DFT results

r²SCAN+rVV10 gives an isolated Co adatom on Ta(110) with 25% Pt in the top layer (remark: not checked against measurements; the added element's arrangement is assumed) a barrier for replacement of a surface-layer atom by the adatom (exchange process) of 0.991 eV. r²SCAN+rVV10 gives a single palladium atom on the (100) face of molybdenum (remark: this method missed its lab check on barriers; probably depends on the cell's size; the slab's magnetism may be an artefact) a barrier for replacement of a surface-layer atom by the adatom (exchange process) of 1.109 eV.